Calculated properties

At the a mean-field microkinetic model on rev-vdW-DF2 (worse than guessing on published processes) level, thermal ALD of Ru on Ru(0001) from Ru(PhEt)(chd), then N2H4 (doses: 10 Pa for 2 s then 100 Pa for 10 s, with 5 s purges, PhEt: ethylbenzene, chd: 1,3-cyclohexadiene) (remark: this model missed its lab check; the model has no sink for the precursor's carbon, so any that stays limits growth; rests on which adsorbates are assumed to crowd each other; the precursor may go on decomposing, so the real window may end far lower; the film may be impure; near this end, the cycles swing, perhaps falsely, and their mean is taken) shows an ALD window lower temperature limit, 50–400 °C scan of 375 °C.
According to a mean-field microkinetic model on r²SCAN+rVV10//rev-vdW-DF2 (worse than guessing on published processes), thermal atomic layer deposition of Rh on Rh(111) from RhF6 and NH3, with RhF6 dosed first (doses: 10 Pa for 2 s then 100 Pa for 10 s, with 5 s purges) (remark: this model missed its lab check; saturation is unsure, as dense layers rebuild the surface; the slab's lower magnetic state isn't used) has an ALD window lower temperature limit, 50–400 °C scan of 300 °C and an ALD process window, max. temperature (50–400 °C scanned) of 400 °C.